First-principles data

SCAN predicts that orthorhombic iron diselenide (100) (16.5 Å film) has an E<sub>vac</sub> − E<sub>F</sub> of 4.58 eV. SCAN gives the (11-20) surface of TaP (space group P-6m2) (13.1 Å film) an E<sub>vac</sub> − E<sub>F</sub> of 4.16 eV. DFT (r2SCAN) gives cubic scandium gold germanide ScAuGe (110) (space group F-43m, #216) (8.9 Å film) an E<sub>vac</sub> − E<sub>F</sub> of 4.08 eV. DFT (PBE) gives tetragonal zirconium ruthenium nickel silicide ZrRuNiSi<sub>2</sub> (100) (space group I-4m2, #119) (5.8 Å film) an E<sub>vac</sub> − E<sub>F</sub> of 4.45 eV. DFT (PBE) gives the (111) surface of cubic triiron silicide (Fe<sub>3</sub>Si) (space group Pm-3m, #221) (6.2 Å film) an E<sub>vac</sub> − E<sub>F</sub> of 4.81 eV. DFT (PBEsol) predicts that orthorhombic iridium palladium germanide IrPdGe<sub>2</sub> (010) (space group Pmc2<sub>1</sub>, #26) (6.2 Å film) has an E<sub>vac</sub> − E<sub>F</sub> of 4.46 eV. DFT (PBE) gives the (11-20) surface of HfWN2 (space group P-6m2) (4.4 Å film) an E<sub>vac</sub> − E<sub>F</sub> of 4.01 eV. DFT (r2SCAN) gives the (0001) surface of covellite CuS (space group P63/mmc) (22.0 Å film) an E<sub>vac</sub> − E<sub>F</sub> of 3.76 eV.